Formula	Case	Method	Remark	Adsorption energy (negative if bound) [eV]
SiH4 on an a-SiO2 surface with an OH density of 4.1 nm⁻²	molecular adsorption, coverage 0.69 nm⁻²	rev-vdW-DF2//r2SCAN+rVV10	the same calculation in r2SCAN+rVV10 missed its lab check; one small patch, and a learned potential made the glass; the surface is metastable, as it has a lower form	-0.31